First-principles data

r2SCAN+rVV10 run on BPSG with an atomic ratio B:P:Si = 3:2:14 (modeled as Si₂₈B₆P₄O₇₅), reaction P-O + H2 → P-H + H-O of one molecule with one P-O bond, at one 1.56 Å bond picked for a low transition state, with the attacked P bonded to 4 O, and the leaving O to 1 P and 1 Si at an angle of 152° to the bond, at the transition state (remark: the glass is a bond-switching model; other bonds change too; the highest of 3 saddles; the H passes by way of another atom; a higher saddle may lie on the way) finished: distance from the attacked P to the leaving O = 1.62 Å, distance from the attacked P to the molecule's attacking H = 1.76 Å, distance from the molecule's attacking H to the transferred H = 2.03 Å, distance from the leaving O to the transferred H = 3.29 Å